Formula	Symmetry	Functional	Result
sodium lithium yttrium selenide (Na$_2$LiY$_3$Se$_6$)	#12	r²SCAN+rVV10	occupation n_4d per Y atom 1.8; occupation n_4p per Se atom 4.9; centroid of the occupied Se 4p PDOS (E$_{VBM}$ = 0) -1.70 eV
calcium lanthanum iridium oxide (CaLa$_2$IrO$_6$)	#14	r²SCAN	occupation n_5d per La atom 1.2; centroid of the occupied La 5d PDOS (E$_{VBM}$ = 0) -4.05 eV; occupation n_4f per La atom 0.2; centroid of the occupied La 4f PDOS (E$_{VBM}$ = 0) -2.99 eV; occupation n_5d per Ir atom 6.6; centroid of the occupied Ir 5d PDOS (E$_{VBM}$ = 0) -3.47 eV
C24H20Br2N2O4	P-1	r²SCAN+rVV10	occupation n_2p per C atom 2.7; centroid of the occupied C 2p PDOS (E$_{VBM}$ = 0) -4.56 eV; occupation n_1s per H atom 0.7; centroid of the occupied H 1s PDOS (E$_{VBM}$ = 0) -5.26 eV; occupation n_2p per O atom 4.2; centroid of the occupied O 2p PDOS (E$_{VBM}$ = 0) -4.14 eV
C12H14MoO3Si	P-1	r²SCAN+rVV10	occupation n_2p per C atom 2.9; centroid of the occupied C 2p PDOS (E$_{VBM}$ = 0) -4.87 eV; occupation n_2p per O atom 4.5; centroid of the occupied O 2p PDOS (E$_{VBM}$ = 0) -5.88 eV
CrSbTe	#198	r²SCAN	occupation n_5s per Te atom 1.8; centroid of the occupied Te 5s PDOS (E$_{VBM}$ = 0) -11.28 eV; occupation n_5p per Te atom 4.3; centroid of the occupied Te 5p PDOS (E$_{VBM}$ = 0) -2.90 eV
intermetallic Au$_9$ZnIn$_2$	#2	r²SCAN	occupation n_5d per Au atom 9.7; occupied Au 5d band centre relative to E$_F$ -4.58 eV; occupation n_3d per Zn atom 10; occupied Zn 3d band centre relative to E$_F$ -7.70 eV; occupation n_5s per In atom 1.4; occupied In 5s band centre relative to E$_F$ -5.85 eV
lithium ytterbium sulfide (LiYbS$_2$)	#166	r²SCAN	occupation n_5d per Yb atom 2.0; occupation n_4f per Yb atom 13.2; occupied Yb 4f band centre relative to E$_F$ -1.70 eV; occupation n_3p per S atom 4.8; occupied S 3p band centre relative to E$_F$ -1.91 eV
intermetallic Ti$_4$In$_5$Al$_2$	#10	r²SCAN	occupation n_3p per Al atom 2.3; occupied Al 3p band centre relative to E$_F$ -3.51 eV